Na3Mn2S4 (space group C2) by r2SCAN => D_calc 2.45 g/cm3, formation energy with respect to competing phases 99 meV/atom, cohesion energy 3.50 eV per atom, electronic DOS g(EF) 0.20 per eV per atom
Na2CuP (space group #194) by r2SCAN => D_calc 3.22 g/cm3, formation energy with respect to competing phases 129 meV/atom, cohesion energy 2.70 eV per atom